Simulation summary

near-interface V_As plus H for Al2O3 on As-terminated GaAs(001), distance from interface 1 0.7 Å, within GaAs, upper (001) face ending in As and adjoining Al2O3
functional: HSE06
remark: one site in one model; its depth differs with its charge; this method missed its lab check
isotropic Ga-69 hyperfine coupling of the atom with the most spin (charge state +1): 1349.8 MHz